Relaxed structures from a DFT study of interstitial H in amorphous In-Al-Zn oxide (In:Al:Zn = 3:1:2)

They can include metastable forms and reference structures, such as a clean host or a free molecule. Learned potentials proposed many of the starting structures, and made any amorphous part.

A periodic cell (Al11HIn33O88Zn22, charge -1), relaxed in r2SCAN:
155
Lattice="12.5722 0 0 0 12.5722 0 0 0 12.5722" pbc="T T T"
In 7.826 8.611 0.123
In 10.375 0.635 0.16
In 4.749 10.643 0.199
In 6.155 4.188 0.317
O 5.818 6.359 0.295
O 3.594 8.731 0.38
O 8.404 12.369 0.522
O 4.795 0.312 0.708
O 8.308 4.13 0.721
Al 4.193 6.972 0.706
O 11.082 5.826 0.937
Zn 0.701 2.892 0.966
O 1.306 11.697 1.023
Zn 9.041 6.048 1.127
O 6.379 9.722 1.142
O 11.538 2.074 1.171
In 6.77 0.978 1.329
O 2.49 2.103 1.265
O 3.335 5.444 1.343
Zn 11.902 7.536 1.313
O 1.244 7.654 1.355
Zn 9.308 10.883 1.676
In 2.939 0.091 1.848
O 11.225 9.266 1.773
Zn 3.719 3.485 1.888
O 10.935 12.008 1.915
O 5.758 2.889 1.985
O 8.361 7.87 2.085
Zn 1.69 5.998 2.182
Zn 2.901 9.078 2.289
In 0.063 10.694 2.302
O 3.947 10.788 2.319
O 0.77 4.319 2.533
O 4.263 7.624 2.491
O 8.796 1.29 2.685
In 8.71 3.34 2.686
In 6.262 8.434 2.775
In 11.412 5.022 3.009
O 9.3 5.364 3.015
In 11.134 1.19 3.08
O 6.31 0.366 3.418
O 11.678 7.061 3.396
In 10.042 8.513 3.362
O 1.45 9.538 3.486
O 8.763 10.477 3.499
O 10.664 3.145 3.707
O 3.784 3.981 3.767
O 6.229 6.626 3.803
O 3.01 0.339 3.903
In 4.247 6.047 3.938
Zn 5.665 2.692 3.972
In 4.892 11.515 4.023
O 0.164 12.145 3.997
O 7.386 3.728 4.239
O 2.108 6.325 4.174
In 8.193 12.53 4.343
In 0.691 7.905 4.439
O 6.017 9.707 4.432
In 7.906 5.827 4.535
O 0.655 2.206 4.607
In 1.766 4.097 4.593
Al 1.463 0.616 4.689
O 11.26 9.676 4.833
O 10.359 0.187 4.916
O 9.002 7.611 4.981
Al 11.525 11.422 5.097
In 7.96 9.43 5.302
Zn 11.633 3.095 5.455
O 12.461 4.881 5.455
O 5.187 2.401 5.812
O 7.84 1.385 6.05
Zn 8.189 3.298 6.003
O 4.676 5.525 5.965
O 8.058 11.302 6.126
O 4.981 11.676 6.112
O 12.34 7.675 6.317
O 1.657 0.297 6.378
O 2.715 3.629 6.438
Al 4.473 3.853 6.537
Zn 9.761 1.09 6.569
O 10.153 3.007 6.642
O 7.856 5.19 6.57
O 6.996 8.086 6.726
Al 11.413 9.243 6.737
O 11.966 11.07 6.733
Al 12.125 5.969 6.802
Zn 5.647 9.945 6.865
Zn 3.194 11.789 6.92
In 5.913 0.864 7.082
Zn 2.279 1.919 7.131
O 4.19 8.642 7.062
In 5.372 6.954 7.224
O 9.684 9.145 7.203
In 8.82 7.153 7.313
O 10.489 5.887 7.461
O 2.182 10.368 7.72
O 3.927 0.593 8.067
O 5.423 3.896 8.062
Al 0.549 10.872 8.058
In 8.698 10.942 8.099
O 9.984 0.262 8.245
Zn 7.229 4.627 8.429
O 0.337 5.611 8.363
Al 3.229 9.169 8.449
O 12.285 9.325 8.377
O 6.741 10.284 8.427
In 10.414 4.065 8.543
O 6.975 0.562 8.849
O 2.179 2.351 8.987
O 11.94 2.745 9.055
O 8.523 3.293 9.065
O 8.028 6.366 9.124
Zn 8.635 1.343 9.199
O 2.326 7.83 9.218
O 4.997 6.605 9.257
O 0.562 12.095 9.283
In 0.102 7.535 9.378
Al 3.178 1.07 9.588
In 1.029 3.935 9.573
O 4.254 9.838 9.648
In 11.499 0.769 9.653
O 2.917 4.866 9.768
Al 3.348 6.557 9.868
Al 5.933 10.028 9.946
In 4.72 3.763 9.999
O 9.337 10.912 10.025
O 10.778 7.987 10.211
O 4.635 1.727 10.344
Zn 9.577 6.575 10.436
Zn 6.254 0.74 10.674
O 10.328 4.752 10.657
O 6.611 4.516 10.763
In 6.567 6.657 10.751
O 9.797 1.606 10.904
O 6.633 8.72 10.918
In 10.906 9.911 10.996
O 2.441 0.616 11.112
O 6.215 11.362 11.145
O 0.583 6.625 11.179
In 8.64 3.408 11.269
O 0.487 9.657 11.308
O 11.594 12.071 11.443
Zn 8.161 11.305 11.482
In 1.168 11.64 11.456
O 3.377 6.66 11.617
O 0.869 3.941 11.805
Zn 11.896 5.249 11.835
H 3.225 10.985 11.854
O 7.009 2.051 12.001
O 8.425 6.753 11.975
In 1.801 8.182 11.967
O 4.204 3.652 12.13
Zn 2.587 4.841 12.079
Zn 3.755 1.678 12.207
O 9.366 9.961 12.49

A periodic cell (Al11HIn33O88Zn22, charge -1), relaxed in HSE06:
155
Lattice="12.5722 0 0 0 12.5722 0 0 0 12.5722" pbc="T T T"
In 7.838 8.617 0.115
In 10.379 0.651 0.16
In 4.751 10.631 0.218
In 6.158 4.167 0.308
O 5.802 6.333 0.29
O 3.573 8.711 0.396
O 8.424 12.389 0.529
O 4.786 0.313 0.717
O 8.306 4.116 0.712
Al 4.181 6.957 0.697
O 11.073 5.838 0.93
Zn 0.696 2.893 0.966
O 1.325 11.672 1.022
Zn 9.027 6.045 1.115
O 6.362 9.677 1.122
O 11.53 2.072 1.177
In 6.757 0.965 1.333
O 2.483 2.089 1.26
O 3.301 5.44 1.308
Zn 11.885 7.55 1.333
O 1.218 7.64 1.353
Zn 9.332 10.894 1.678
O 11.222 9.281 1.81
In 2.944 0.08 1.852
Zn 3.705 3.499 1.854
O 10.955 12.019 1.91
O 5.763 2.89 1.989
O 8.36 7.868 2.076
Zn 1.695 6 2.193
Zn 2.904 9.069 2.298
In 0.071 10.702 2.311
O 3.947 10.78 2.326
O 0.756 4.328 2.542
O 4.259 7.595 2.489
O 8.817 1.298 2.715
In 8.705 3.337 2.677
In 6.26 8.391 2.741
In 11.396 5.022 2.967
O 9.289 5.352 3.004
In 11.096 1.19 3.078
O 6.371 0.232 3.356
O 11.654 7.047 3.406
In 10.034 8.525 3.38
O 1.431 9.51 3.48
O 8.783 10.452 3.499
O 10.67 3.156 3.691
O 3.787 4.021 3.744
O 6.226 6.615 3.815
O 3.007 0.326 3.894
Zn 5.617 2.862 3.975
In 4.237 6.077 3.971
In 4.917 11.48 4.012
O 0.167 12.13 4.004
O 7.402 3.743 4.23
O 2.103 6.328 4.182
In 8.206 12.495 4.344
In 0.669 7.89 4.433
O 6.011 9.669 4.377
In 7.912 5.828 4.525
O 0.673 2.212 4.604
In 1.762 4.101 4.594
Al 1.462 0.617 4.677
O 10.37 0.168 4.913
O 11.277 9.658 4.852
O 8.977 7.619 4.978
Al 11.536 11.406 5.106
In 7.899 9.408 5.274
Zn 11.629 3.109 5.439
O 12.489 4.866 5.494
O 5.211 2.467 5.819
O 7.83 1.355 6.026
Zn 8.207 3.279 5.981
O 4.665 5.566 5.99
O 8.109 11.246 6.125
O 5 11.688 6.102
O 12.354 7.652 6.313
O 1.658 0.307 6.362
O 2.728 3.64 6.423
Zn 9.75 1.065 6.56
O 10.154 2.98 6.64
Al 4.472 3.894 6.564
O 7.877 5.187 6.552
Al 11.438 9.217 6.74
O 11.962 11.054 6.747
Al 12.136 5.957 6.823
O 7.003 8.101 6.755
Zn 3.193 11.807 6.902
Zn 5.655 10.005 6.965
In 5.898 0.902 7.062
Zn 2.287 1.931 7.122
O 4.201 8.686 7.064
In 5.363 7.002 7.236
O 9.731 9.087 7.245
In 8.825 7.133 7.299
O 10.498 5.866 7.473
O 2.195 10.397 7.744
O 3.909 0.636 8.038
O 5.412 3.934 8.082
Al 0.55 10.864 8.066
In 8.774 10.867 8.087
O 9.955 0.252 8.247
Zn 7.233 4.636 8.423
O 0.346 5.615 8.386
O 12.324 9.297 8.366
In 10.405 4.049 8.543
Al 3.239 9.19 8.458
O 6.802 10.324 8.469
O 6.902 0.666 8.846
O 2.133 2.342 8.983
O 11.917 2.744 9.082
O 8.523 3.299 9.065
O 8.021 6.379 9.114
Zn 8.605 1.339 9.177
O 2.345 7.842 9.211
O 4.997 6.621 9.254
O 0.51 12.08 9.288
In 0.118 7.531 9.386
In 11.465 0.763 9.648
Al 3.158 1.079 9.571
In 1.018 3.929 9.58
O 4.301 9.87 9.613
O 2.92 4.862 9.777
Al 3.348 6.559 9.861
In 4.725 3.769 10.013
Al 5.967 10.047 9.968
O 9.376 10.899 10.022
O 10.811 7.979 10.248
O 4.596 1.744 10.341
Zn 9.567 6.584 10.422
Zn 6.215 0.749 10.679
O 10.312 4.754 10.653
O 6.605 4.521 10.767
In 6.561 6.659 10.754
O 9.771 1.599 10.904
O 6.641 8.716 10.919
In 10.914 9.9 11.012
O 2.445 0.57 11.084
O 0.602 6.629 11.176
O 6.25 11.374 11.162
In 8.634 3.401 11.262
O 0.488 9.668 11.335
Zn 8.195 11.323 11.48
In 1.135 11.652 11.463
O 11.587 12.093 11.451
O 3.378 6.673 11.601
O 0.856 3.944 11.794
Zn 11.888 5.261 11.824
H 3.282 10.976 11.852
O 6.994 2.054 12.015
Zn 2.584 4.85 12.049
O 8.412 6.764 11.966
In 1.792 8.177 11.987
O 4.205 3.645 12.139
Zn 3.734 1.663 12.201
O 9.372 9.96 12.491

A periodic cell (Al11In33O88Zn22), relaxed in r2SCAN:
154
Lattice="12.5722 0 0 0 12.5722 0 0 0 12.5722" pbc="T T T"
In 7.88 8.55 0.127
In 10.331 0.647 0.165
O 3.607 8.944 0.25
In 6.146 4.184 0.343
O 5.817 6.361 0.274
In 4.906 10.639 0.28
O 8.402 12.322 0.526
O 4.796 0.214 0.684
O 8.299 4.107 0.732
Al 4.205 6.989 0.682
O 11.12 5.814 0.946
O 1.408 11.549 0.942
Zn 0.693 2.906 0.963
Zn 9.082 6.01 1.131
O 2.49 2.041 1.19
O 11.553 2.046 1.16
O 6.506 9.706 1.196
In 6.793 0.96 1.342
O 3.361 5.444 1.349
Zn 11.969 7.519 1.305
O 1.331 7.684 1.322
Zn 9.341 10.839 1.671
O 11.25 9.236 1.764
In 2.932 0.058 1.855
Zn 3.683 3.457 1.869
O 10.964 11.985 1.89
O 5.714 2.841 1.975
O 8.404 7.812 2.087
Zn 1.701 6.004 2.173
Zn 2.876 9.098 2.233
In 0.079 10.679 2.271
O 3.977 10.769 2.306
O 4.266 7.672 2.405
O 0.806 4.31 2.521
O 8.816 1.268 2.659
In 8.751 3.319 2.689
In 6.303 8.395 2.782
In 11.446 5.006 3.025
O 9.338 5.336 3.029
In 11.162 1.161 3.073
O 6.344 0.279 3.376
O 11.733 7.048 3.383
In 10.074 8.473 3.358
O 1.459 9.548 3.479
O 8.799 10.441 3.505
O 10.698 3.113 3.7
O 6.217 6.546 3.709
O 3.771 3.966 3.756
O 3.017 0.319 3.897
In 4.229 6.048 3.893
Zn 5.634 2.765 3.965
In 4.918 11.471 4.018
O 0.181 12.149 3.978
O 7.392 3.713 4.209
O 2.119 6.334 4.164
In 8.21 12.495 4.324
O 6.023 9.651 4.444
In 7.902 5.809 4.514
In 0.704 7.927 4.46
O 0.677 2.205 4.61
In 1.781 4.086 4.625
Al 1.48 0.618 4.702
O 11.291 9.648 4.828
O 10.363 0.15 4.901
O 9.007 7.579 4.97
Al 11.548 11.4 5.077
In 7.99 9.408 5.306
O 12.471 4.871 5.447
Zn 11.647 3.074 5.458
O 5.208 2.421 5.809
O 4.658 5.527 5.946
O 7.847 1.365 6.024
Zn 8.191 3.278 5.979
O 7.984 11.288 6.127
O 4.973 11.651 6.096
O 12.349 7.667 6.333
O 1.669 0.303 6.393
Zn 9.772 1.073 6.543
O 2.712 3.597 6.499
Al 4.47 3.856 6.547
O 7.863 5.166 6.546
O 10.155 2.989 6.63
O 6.981 8.05 6.703
Al 11.407 9.24 6.741
O 11.979 11.063 6.719
Al 12.134 5.955 6.801
Zn 5.661 9.922 6.837
Zn 3.197 11.775 6.903
In 5.93 0.84 7.038
Zn 2.3 1.892 7.241
In 5.341 6.948 7.237
O 4.188 8.661 7.157
O 9.66 9.15 7.171
In 8.816 7.135 7.3
O 10.497 5.88 7.463
O 2.189 10.401 7.792
O 3.956 0.598 8.037
O 5.404 3.914 8.077
Al 0.536 10.882 8.065
In 8.627 10.947 8.1
O 9.942 0.25 8.228
Zn 7.219 4.618 8.393
O 0.356 5.587 8.359
O 12.27 9.332 8.384
In 10.407 4.054 8.53
Al 3.222 9.198 8.535
O 6.685 10.236 8.454
O 6.97 0.501 8.832
O 11.944 2.74 9.025
O 8.507 3.292 9.05
O 8.013 6.341 9.108
Zn 8.601 1.356 9.163
O 2.163 2.214 9.154
O 4.983 6.605 9.277
O 2.311 7.84 9.273
O 0.507 12.125 9.276
In 0.084 7.512 9.356
In 11.433 0.786 9.631
Al 3.256 0.932 9.613
In 1.041 3.895 9.575
O 2.913 4.855 9.812
O 4.192 9.852 9.801
Al 3.34 6.553 9.892
In 4.72 3.736 10.016
Al 5.899 9.986 9.984
O 9.301 10.892 10.011
O 10.743 7.96 10.141
O 4.657 1.698 10.365
Zn 9.575 6.535 10.414
Zn 6.289 0.714 10.672
O 10.329 4.723 10.65
In 6.577 6.631 10.745
O 6.605 4.487 10.789
O 9.763 1.607 10.894
In 10.875 9.873 10.939
O 6.633 8.695 10.954
O 2.755 0.141 11.106
O 0.551 6.649 11.189
O 6.191 11.329 11.182
In 8.618 3.409 11.265
O 0.451 9.671 11.265
In 1.04 11.669 11.403
O 11.531 12.089 11.428
Zn 8.164 11.262 11.493
O 3.356 6.704 11.648
O 0.874 3.936 11.803
Zn 11.893 5.24 11.823
In 1.795 8.223 11.907
O 7.009 2.01 12.015
O 8.441 6.694 11.967
O 4.196 3.624 12.143
Zn 2.592 4.836 12.09
Zn 3.8 1.619 12.2
O 9.39 9.925 12.475

A periodic cell (Al11HIn33O88Zn22, charge +1), relaxed in r2SCAN:
155
Lattice="12.5722 0 0 0 12.5722 0 0 0 12.5722" pbc="T T T"
O 2.922 9.934 0.001
In 7.835 8.582 0.078
In 10.372 0.623 0.172
In 6.234 3.988 0.237
In 4.822 10.756 0.21
O 5.899 6.109 0.259
O 8.398 12.335 0.523
O 4.803 0.281 0.697
O 8.381 4.071 0.668
Al 4.316 6.658 0.695
O 11.11 5.888 0.921
Zn 0.704 2.864 1.006
Zn 9.048 6.038 1.086
O 6.415 9.767 1.073
O 1.15 11.891 1.119
O 11.533 2.071 1.18
In 6.811 0.949 1.331
O 2.519 2.115 1.29
O 3.288 5.319 1.27
Zn 11.953 7.597 1.301
O 1.325 7.736 1.318
Zn 9.33 10.82 1.659
O 11.192 9.291 1.778
In 2.903 0.087 1.861
O 5.769 2.811 1.986
Zn 3.778 3.417 1.978
O 10.888 12.013 1.962
Zn 1.695 6.049 2.132
O 4.235 7.776 2.074
O 8.323 7.899 2.062
Zn 2.807 9.215 2.064
O 3.991 10.819 2.325
In 0.014 10.727 2.357
O 0.778 4.372 2.521
O 8.793 1.308 2.643
In 8.749 3.361 2.663
In 6.217 8.537 2.713
In 11.412 5.071 2.981
O 9.285 5.401 2.983
In 11.158 1.204 3.085
O 11.718 7.101 3.379
In 10.031 8.495 3.359
O 1.461 9.6 3.444
O 6.318 0.403 3.482
O 8.739 10.48 3.517
O 6.132 6.686 3.647
O 10.688 3.173 3.695
O 3.785 4.037 3.799
O 3.044 0.358 3.916
Zn 5.804 2.53 3.991
In 4.223 6.104 3.962
O 0.198 12.209 4.044
O 2.152 6.426 4.11
In 4.866 11.551 4.058
O 7.392 3.752 4.197
In 8.276 12.521 4.274
In 0.7 7.996 4.441
O 5.967 9.724 4.433
In 7.804 5.872 4.455
O 0.72 2.267 4.646
In 1.785 4.167 4.572
Al 1.511 0.672 4.708
O 11.298 9.702 4.819
O 10.38 0.174 4.917
O 8.943 7.623 4.937
Al 11.575 11.442 5.123
In 7.927 9.464 5.308
Zn 11.685 3.159 5.423
O 12.511 4.944 5.442
O 5.22 2.303 5.84
O 8 1.462 5.917
Zn 8.329 3.386 5.932
O 4.774 5.501 5.92
O 7.86 11.396 6.137
O 4.924 11.703 6.173
O 12.366 7.718 6.324
O 1.739 0.413 6.417
O 2.741 3.699 6.45
Al 4.52 3.819 6.483
O 7.871 5.223 6.505
Zn 9.87 1.127 6.566
O 10.232 3.043 6.624
O 6.965 8.066 6.684
Al 11.404 9.267 6.74
In 6.245 0.711 6.845
Al 12.156 6.008 6.802
O 11.992 11.083 6.762
Zn 5.608 9.893 6.85
Zn 3.123 11.777 6.917
Zn 2.051 2.101 7.144
O 4.183 8.569 7.079
O 9.634 9.203 7.112
In 8.811 7.142 7.249
In 5.387 6.89 7.274
O 10.517 5.923 7.457
O 2.106 10.265 7.623
O 5.413 3.948 8.036
Al 0.532 10.835 8.12
In 8.647 10.958 8.077
O 10.01 0.246 8.226
Zn 7.262 4.58 8.394
O 0.356 5.592 8.37
Al 3.179 9.127 8.408
O 12.199 9.324 8.425
O 6.71 10.228 8.419
In 10.5 4.072 8.52
O 3.756 12.32 8.684
O 7.006 0.54 8.765
O 2.29 2.306 9.017
O 12.031 2.707 8.992
O 8.599 3.277 9.002
O 8.017 6.352 9.072
H 3.956 11.43 9.118
Zn 8.669 1.333 9.181
O 4.977 6.587 9.3
O 2.323 7.838 9.286
O 0.635 12.096 9.319
In 0.091 7.515 9.411
In 1.059 3.931 9.601
O 4.2 9.932 9.578
In 11.527 0.744 9.658
Al 3.046 0.92 9.758
Al 5.908 9.963 9.935
In 4.713 3.708 9.952
O 2.915 4.917 10.033
Al 3.372 6.622 10.009
O 9.258 10.901 10.002
O 10.776 7.919 10.236
O 4.575 1.669 10.29
Zn 9.563 6.521 10.373
Zn 6.222 0.729 10.577
O 10.389 4.734 10.624
O 6.658 4.425 10.669
In 6.594 6.569 10.734
O 9.816 1.587 10.886
O 6.535 8.649 10.936
In 10.836 9.884 10.923
O 6.153 11.342 11.103
In 8.707 3.397 11.213
O 0.692 6.587 11.19
O 2.5 0.422 11.329
O 0.347 9.626 11.264
O 11.555 12.055 11.434
Zn 8.127 11.306 11.484
In 1.101 11.536 11.601
O 3.55 7.063 11.718
O 0.825 3.862 11.798
Zn 11.925 5.267 11.841
O 8.433 6.725 11.936
In 1.795 8.276 11.915
O 7.008 1.992 11.962
O 4.251 3.592 12.088
Zn 2.567 4.666 12.098
Zn 3.803 1.675 12.242
O 9.345 9.947 12.454

A periodic cell (Al11HIn33O88Zn22, charge +1), relaxed in HSE06:
155
Lattice="12.5722 0 0 0 12.5722 0 0 0 12.5722" pbc="T T T"
O 2.987 9.858 0.036
In 7.841 8.581 0.08
In 10.361 0.644 0.166
In 6.229 3.979 0.23
In 4.834 10.748 0.233
O 5.894 6.096 0.252
O 8.402 12.355 0.523
O 4.789 0.271 0.689
O 8.375 4.055 0.658
Al 4.313 6.641 0.693
O 11.108 5.897 0.913
Zn 0.701 2.874 1.002
Zn 9.045 6.033 1.071
O 6.407 9.73 1.069
O 1.185 11.835 1.115
O 11.531 2.058 1.181
In 6.794 0.948 1.317
O 2.517 2.102 1.296
O 3.285 5.307 1.264
Zn 11.956 7.606 1.314
O 1.319 7.715 1.306
Zn 9.345 10.831 1.657
O 11.19 9.296 1.805
In 2.905 0.076 1.866
O 10.906 12.017 1.942
O 5.771 2.806 1.983
Zn 3.773 3.421 1.98
Zn 1.715 6.045 2.144
O 4.24 7.738 2.09
O 8.325 7.893 2.057
Zn 2.821 9.209 2.063
O 4.001 10.827 2.339
In 0.018 10.727 2.364
O 0.768 4.378 2.528
In 8.757 3.352 2.644
O 8.806 1.305 2.667
In 6.214 8.506 2.7
In 11.406 5.071 2.945
O 9.283 5.384 2.969
In 11.114 1.193 3.075
O 11.704 7.089 3.385
In 10.03 8.497 3.367
O 1.443 9.571 3.43
O 6.332 0.386 3.468
O 8.746 10.476 3.51
O 10.7 3.176 3.67
O 6.135 6.686 3.679
O 3.771 4.064 3.796
O 3.038 0.342 3.91
Zn 5.832 2.526 3.988
In 4.225 6.108 3.976
O 0.194 12.201 4.048
O 2.159 6.432 4.117
In 4.882 11.547 4.058
O 7.422 3.742 4.184
In 8.272 12.494 4.284
In 7.815 5.859 4.438
In 0.695 7.975 4.43
O 5.972 9.722 4.387
In 1.786 4.171 4.579
Al 1.509 0.667 4.703
O 0.744 2.27 4.671
O 11.299 9.69 4.831
O 10.383 0.161 4.912
O 8.921 7.627 4.924
Al 11.575 11.428 5.127
In 7.889 9.443 5.275
Zn 11.682 3.17 5.402
O 12.534 4.932 5.468
O 5.229 2.345 5.837
O 7.978 1.429 5.911
Zn 8.356 3.368 5.912
O 4.765 5.539 5.945
O 7.922 11.332 6.14
O 4.953 11.732 6.172
O 12.383 7.699 6.311
O 1.756 0.408 6.404
O 2.754 3.71 6.444
Al 4.522 3.852 6.49
O 7.892 5.219 6.479
Zn 9.854 1.1 6.559
O 10.236 3.014 6.617
O 6.976 8.093 6.714
Al 11.427 9.241 6.738
Al 12.167 5.999 6.813
O 11.985 11.067 6.767
In 6.215 0.772 6.863
Zn 5.635 9.952 6.925
Zn 3.133 11.779 6.918
Zn 2.053 2.109 7.115
O 4.204 8.624 7.093
O 9.678 9.14 7.147
In 8.816 7.123 7.23
In 5.377 6.941 7.274
O 10.524 5.903 7.457
O 2.115 10.28 7.644
O 5.411 3.953 8.043
Al 0.531 10.828 8.121
In 8.713 10.879 8.065
O 9.974 0.238 8.232
Zn 7.262 4.589 8.382
O 0.363 5.598 8.383
Al 3.193 9.149 8.428
O 12.236 9.298 8.413
In 10.487 4.062 8.515
O 6.754 10.273 8.464
O 3.733 12.334 8.694
O 6.923 0.651 8.776
O 2.232 2.294 8.997
O 12.001 2.716 9.023
O 8.597 3.285 8.994
O 8.014 6.361 9.057
H 3.949 11.456 9.129
Zn 8.632 1.33 9.171
O 4.98 6.602 9.293
O 2.343 7.853 9.293
O 0.581 12.091 9.315
In 0.106 7.51 9.409
In 11.49 0.749 9.645
In 1.051 3.925 9.601
O 4.228 9.958 9.578
Al 3.004 0.933 9.752
In 4.722 3.713 9.956
O 2.921 4.911 10.005
Al 3.375 6.618 10.002
Al 5.928 9.978 9.959
O 9.288 10.882 9.999
O 4.518 1.689 10.296
O 10.807 7.917 10.258
Zn 9.559 6.539 10.357
Zn 6.163 0.738 10.589
O 10.373 4.744 10.614
O 6.659 4.432 10.67
In 6.594 6.573 10.727
O 9.782 1.593 10.887
O 6.55 8.648 10.936
In 10.841 9.87 10.944
O 6.166 11.348 11.13
In 8.7 3.408 11.198
O 0.705 6.607 11.183
O 2.454 0.431 11.317
O 0.349 9.656 11.305
O 11.531 12.089 11.43
Zn 8.147 11.311 11.479
In 1.042 11.58 11.597
O 3.535 7.026 11.718
O 0.827 3.881 11.789
Zn 11.922 5.285 11.825
O 8.425 6.735 11.925
In 1.8 8.282 11.922
O 6.981 1.996 11.968
O 4.253 3.6 12.083
Zn 2.575 4.696 12.072
Zn 3.769 1.681 12.243
O 9.343 9.945 12.456

A periodic cell (Al11HIn33O88Zn22, charge +1), relaxed in r2SCAN:
155
Lattice="12.5722 0 0 0 12.5722 0 0 0 12.5722" pbc="T T T"
In 7.835 8.583 0.099
O 3.02 9.746 0.079
In 10.366 0.67 0.187
In 6.256 4.06 0.317
O 5.926 6.179 0.325
In 4.832 10.735 0.258
O 8.414 12.353 0.523
O 4.787 0.278 0.717
O 8.394 4.081 0.692
Al 4.3 6.622 0.741
O 11.114 5.864 0.93
O 1.232 11.912 0.933
Zn 0.695 2.916 1.005
Zn 9.069 6.039 1.096
O 6.415 9.735 1.116
O 2.548 2.105 1.186
O 11.54 2.089 1.205
O 3.285 5.288 1.344
Zn 11.947 7.577 1.306
O 1.313 7.668 1.321
In 6.836 0.945 1.389
Zn 9.333 10.858 1.667
O 11.22 9.292 1.761
In 2.91 0.096 1.884
O 10.918 12.032 1.933
O 5.676 2.822 1.997
Zn 3.698 3.437 2.073
O 4.214 7.722 2.138
O 8.33 7.856 2.07
Zn 2.818 9.18 2.062
Zn 1.684 6.018 2.194
In 0.052 10.764 2.228
O 3.97 10.83 2.338
O 0.78 4.331 2.553
O 8.758 1.285 2.679
In 8.792 3.339 2.671
In 6.214 8.44 2.704
In 11.421 5.053 3.009
O 9.3 5.383 2.995
In 11.204 1.195 3.116
In 10.032 8.504 3.346
O 11.695 7.091 3.374
O 1.44 9.624 3.377
O 6.301 0.383 3.467
O 8.758 10.474 3.495
O 10.685 3.154 3.702
O 6.107 6.625 3.712
O 3.001 0.373 3.928
O 3.7 4.056 3.884
Zn 5.802 2.527 3.977
In 4.163 6.122 4.018
O 0.173 12.173 3.999
In 4.881 11.508 4.059
O 7.409 3.717 4.183
O 2.097 6.444 4.156
In 0.661 8.037 4.403
O 5.963 9.67 4.378
In 8.22 12.508 4.351
In 7.822 5.831 4.456
O 0.638 2.215 4.614
Al 1.46 0.64 4.739
In 1.735 4.104 4.67
O 11.298 9.654 4.814
O 10.36 0.166 4.918
O 8.936 7.598 4.936
Al 11.541 11.406 5.085
In 7.895 9.413 5.245
Zn 11.627 3.109 5.459
O 12.468 4.893 5.452
O 5.195 2.421 5.779
O 7.847 1.389 6.03
Zn 8.217 3.316 5.959
O 4.638 5.557 6.021
O 7.982 11.267 6.128
O 4.983 11.658 6.138
O 12.376 7.688 6.301
O 1.644 0.327 6.432
Al 4.449 3.849 6.517
O 7.821 5.204 6.51
Zn 9.774 1.089 6.564
O 10.143 3.004 6.618
O 2.683 3.603 6.563
O 6.966 8.109 6.727
Al 11.433 9.228 6.743
O 11.974 11.056 6.728
Al 12.153 5.991 6.796
Zn 5.677 9.957 6.917
Zn 3.199 11.826 6.913
In 5.938 0.893 7.043
In 8.81 7.132 7.244
O 4.227 8.667 7.222
O 9.698 9.12 7.181
Zn 2.249 1.916 7.313
In 5.378 6.95 7.303
O 10.505 5.897 7.43
O 2.2 10.432 7.795
O 3.964 0.706 8.002
O 5.4 3.86 8.06
Al 0.536 10.886 8.073
In 8.707 10.877 8.066
O 9.936 0.234 8.234
Zn 7.232 4.591 8.386
O 0.365 5.603 8.359
O 12.31 9.312 8.377
In 10.44 4.074 8.499
Al 3.22 9.225 8.539
O 6.734 10.29 8.497
O 6.886 0.648 8.881
O 11.951 2.734 9.001
O 8.556 3.288 9.009
Zn 8.595 1.341 9.149
O 8.005 6.353 9.069
O 2.1 2.14 9.282
O 4.983 6.55 9.326
O 0.48 12.092 9.319
In 0.11 7.516 9.388
O 2.364 7.893 9.364
Al 3.276 0.897 9.588
In 1.026 3.903 9.596
In 11.433 0.781 9.652
O 4.195 10.028 9.754
O 2.892 4.886 9.95
In 4.733 3.734 9.99
Al 3.362 6.585 9.999
Al 5.93 10.023 10.003
O 9.29 10.881 10.008
O 10.78 7.93 10.178
H 3.442 11.203 10.309
Zn 9.567 6.537 10.362
O 4.536 1.673 10.507
O 10.366 4.745 10.621
O 2.949 12.061 10.645
Zn 6.254 0.751 10.708
O 6.683 4.443 10.722
In 6.606 6.585 10.751
O 9.752 1.597 10.901
O 6.534 8.661 10.956
In 10.83 9.856 10.957
In 8.685 3.427 11.215
O 0.673 6.578 11.168
O 6.192 11.362 11.195
O 0.333 9.603 11.305
In 1.04 11.541 11.429
Zn 8.173 11.32 11.485
O 11.536 12.098 11.451
O 3.498 6.901 11.747
O 0.828 3.893 11.817
Zn 11.904 5.267 11.831
O 8.451 6.737 11.937
In 1.788 8.229 11.926
O 6.964 2.028 12.068
O 4.292 3.761 12.078
Zn 2.551 4.755 12.085
Zn 4.043 1.851 12.398
O 9.346 9.947 12.477
